NaCl-type GaN with 25% Mg and 12.5% Nb substitution on the cation sublattice (zero stress, one Ga30Mg12Nb6N48 special quasirandom structure (SQS)) was studied in r2SCAN+rVV10, where its V per cation equals 19.60 Å³. Within r2SCAN+rVV10, 5-atom Mo nucleus on a Cu(100) substrate (most stable 3D or vertical isomer) is found to have a min. d(Mo–Mo), intracluster of 2.42 Å, a minimum distance to surface Cu atoms of 2.60 Å, a Q_Bader of the cluster of 1.08 e, a net spin magnetization of the cluster by Hirshfeld partitioning of 0.0 Bohr magnetons and an adhesion energy relative to the free cluster frozen in its supported geometry (positive = bound) of 10.84 eV. Within r2SCAN+rVV10//rev-vdW-DF2, CH2CC adsorbed on Ni/Si-terminated NiSi(111) (remark: the same calculation in rev-vdW-DF2 missed its lab check) is found to have a ΔE_form (ref. CH4(g) and H2(g)) of 3.98 eV. a free pair of neutral zirconium and rhodium atoms (lowest electronic state obtained, classical binary collision, repulsive part of the potential only, energy in the centre-of-mass frame) was studied in scalar-relativistic LDA (remark: not checked against measurements), where its σ_MT(E = 100 eV) equals 4.36 Å², its σ_MT(E = 300 eV) equals 2.96 Å², its σ_MT(E = 1000 eV) equals 1.75 Å² and its σ_MT(E = 3000 eV) equals 0.926 Å². atomic O adsorbed on Mo(110) precovered with 10.7 O per nm² (1.12 nm² cell) was studied in rev-vdW-DF2 (remark: the layer has a lower arrangement that the search missed), where its net Bader charge of the adsorbate equals -1.01 e, its Δφ on adsorption equals 0.29 eV and its highest harmonic wavenumber of the adsorbate equals 557 cm-1. Within DD-r2SCAN, a B_Hf center in m-HfO2 (M_tot = 1 μ_B at q = 0, M_tot = 0 μ_B at q = -1) (remark: it has rearranged away from the named sites) is found to have a transition level ε(0/−) measured from the VBM of 1.33 eV and a transition level ε(0/−) measured down from the CBM of 5.25 eV. Within r2SCAN+rVV10, α-cristobalite SiO2(101) with 4.9 single silanols per nm², after replacing 3.7 OH per nm² by F (1.63 nm² cell) is found to have an avg. Bader partial charge prior to modification, surface Si binding 1 added F of 3.35 e, a mean atoms-in-molecules (AIM) Bader charge after the modification for surface Si having 1 added F in its coordination shell of 3.37 e, an average initial length of the Si–O back bonds left unbroken by the modification, for surface Si atoms that bond to 1 added F of 1.618 Å and a mean bond distance from surface Si carrying 1 added F to its back-bonded O neighbors, intact bonds, after modification of 1.610 Å. gaseous PtF4 (name: platinum tetrafluoride) was studied in ωB97M-V//ωB97X-D3(BJ) (remark: the singlet is spin-contaminated, so the true gap is probably about twice this), where its electronic energy of the singlet state with respect to the triplet state equals 0.27 eV.